First-principles data

| Formula | System | Functional | Remark | Segregation energy from its most stable site in bulk Ru (negative if bound) (most stable site) [eV] |
|---|---|---|---|---|
| Al at the (10-13)[1-210] symmetric tilt boundary in hexagonal close-packed Ru | 1.5 at/nm² of solute | RPBE | the same calculation in r2SCAN missed its lab check | -0.49 |